Computed values

compound, space group, case, functional, remark, result
monoclinic Tl₂InUTe₄, P2/m, -, r2SCAN+rVV10, -, In-site Vzz 6.90 ×10²¹ V/m²; indium electric field gradient (EFG) asymmetry parameter 0.12; magnitude of the In quadrupole coupling constant 129 MHz; maximum indium nuclear quadrupole resonance (NQR) frequency 21.5 MHz
orthorhombic TiMo₂Ga, Ama2, -, r²SCAN, -, ratio of absorption cross-section to particle volume for a small sphere suspended in water at wavelengths of 400 to 700 nm 9.7 μm²/μm³; ratio of absorption cross-section to particle volume for a small sphere suspended in water at wavelengths of 700 to 1350 nm 3.9 μm²/μm³
cubic Sc₄NiGa₁₂, Im-3m, -, r²SCAN, -, compression modulus 94 GPa
monoclinic RaEuAgS₃, C2/m, -, r2SCAN+rVV10, -, atomic volume 25.9 Å³/atom
hexagonal Mg₆HgCd₂, P-62m, -, r²SCAN, -, unscreened Drude plasma energy 5.51 eV; lowest principal unscreened plasma frequency 5.30 eV; position of the lowest plasmon resonance 10.15 eV; −ε′/ε″ (633 nm) 1.5; solar absorptance of an opaque sample 18 %; T_lum (film thickness 10 nm) 16 %
monoclinic K₃Pu₂ZrTe₆, C2/m, -, r2SCAN+rVV10, -, NN Zr–Te separation 2.97 Å; NN Pu–Te separation 3.15 Å; NN K–Te separation 3.44 Å
LaFeO3, Imma, -, r2SCAN+U, -, NN Fe–O separation 2.00 Å; NN La–O separation 2.38 Å
tetragonal VRh₂Zn, P4/mmm, -, r²SCAN, -, unscreened Drude plasma energy 3.74 eV; position of the lowest plasmon resonance 13.75 eV; solar absorptance of an opaque sample 39 %; T_lum (film thickness 10 nm) 13 %; hyperbolic window width 0.00 eV; average interband dielectric loss factor ε″ over the 800–2500 nm band 42
NiPdCl6, P-31c, -, r2SCAN+U+rVV10 shifted to the HSE06 gap, -, refractive index for 589 nm light polarised normal to the c axis 2.72; refractive index for 589 nm light polarised parallel to the c-axis 2.62
FeV6Sb3O24, R3, -, r2SCAN+U shifted to the HSE06 gap, -, "E_onset (direct absorption, α = 1/μm) 3.90 eV; calculated absorption onset energy minus bandgap 0.18 eV; E_onset (direct absorption, α = 10/μm) 4.40 eV; direct optical absorption coefficient α at λ = 589 nm 0.00 per μm; η_max of an ideal 0.5 μm thick solar cell (direct transitions only) 0.1 %"
Pd3Au2Ga2, C2/m, -, r²SCAN, "metallic, and in good metals electrons carry most of the heat", K/G 4.28; longitudinal wave speed cL 3.67 km s⁻¹; sound velocity vT (shear mode) 1.55 km s⁻¹; average elastic wave velocity vm 1.75 km s⁻¹; θD 206 K; minimum phonon thermal conductivity 0.59 W/(m·K)
triclinic SrCa₃La₂Sb₂O₁₂, P1, 121Sb Mössbauer spectroscopy, r²SCAN, -, average isomer shift relative to InSb 8.21 mm/s